First-principles data

V_Al near the interface of coherently strained Al₀.₂₅Ga₀.₇₅N on GaN(0001), 3.5 Å into the Al0.25Ga0.75N from interface 2, the N face, (000-1), of GaN against Al0.25Ga0.75N, at a site bonded to 4 N / HSE06 (remark: one site in one model; the defect moves or rebonds away from this site; a broken-symmetry spin state; this method missed its lab check) / effective Hubbard correlation energy U of the defect at charge +2: 0.10 eV / effective Hubbard correlation energy U of the defect at charge +1: -0.30 eV
vacant O site near the boundary between non-crystalline La₂O₃ and non-crystalline HfO₂, 1.2 Å into the amorphous HfO2 from interface 2, at a site bonded to 3 Hf + 1 La / TASK (remark: one site in one model; a lower structure may be missing; the same calculation in HSE06 missed its lab check) / effective Hubbard correlation energy U of the defect at charge +1: -0.49 eV
nitrogen on the oxygen site near the interface of a-Al₂O₃ on a-InGaZnO₄, 0.6 Å into the amorphous InGaZnO4 from interface 2, at a site bonded to 1 Al + 1 Ga + 1 In / r2SCAN (remark: one site in one model; not converged with the cell's size; the same calculation in HSE06 missed its lab check) / effective Hubbard correlation energy U of the defect at charge 0: 0.49 eV
an O vacancy near the interface of amorphous Y2O3 on amorphous SiO2, 0.2 Å into the amorphous SiO2 from interface 1, at a site bonded to 2 Si + 1 Y / HSE06 (remark: one site in one model; not converged with the cell's size; this method missed its lab check) / effective Hubbard correlation energy U of the defect at charge +1: -1.52 eV